According to DFT (PBEsol), monoclinic Ta<sub>2</sub>TiVB<sub>4</sub> (P2/m) has an average of the 6 shortest interatomic distances from the B site of 2.236 Å.

At the DFT (PBEsol) level, Zr6CB5 (C2/m) shows an average of the 6 shortest interatomic distances from the B site of 2.430 Å.

At the DFT (r2SCAN) level, monoclinic Sc<sub>3</sub>BN<sub>4</sub> (P2<sub>1</sub>/m) shows an average of the 6 shortest interatomic distances from the B site of 2.084 Å.

At the DFT (PBE) level, monoclinic ScBN<sub>2</sub> (C2/m) shows an average of the 6 shortest interatomic distances from the B site of 1.914 Å.

At the DFT (PBEsol) level, Sc2InBN4 (P2/m) shows an average of the 6 shortest interatomic distances from the B site of 2.563 Å.